ScCu2GaO4 (P-3m1)
functional: HSEsol
computed Eg: 2.5 eV

RbLiGe2Cl6 (P4/mmm), at 3 GPa
functional: PW91
computed Eg: 0.3 eV